crystal, system, theory, remark, ε(+6/+4) relative to the valence band maximum of bixbyite In₂O₃ [eV]
O vacancy with 2 N in place of 2 O beside it near the interface of amorphous Al2O3 on bixbyite In2O3(001), "site in bixbyite In₂O₃, depth 0.0 Å, origin at interface 1", TASK, one site in one model; involves a charge at which two N have bonded as N2 or its anion; includes a wider rearrangement of the stack; the same calculation in HSE06 missed its lab check, 0.45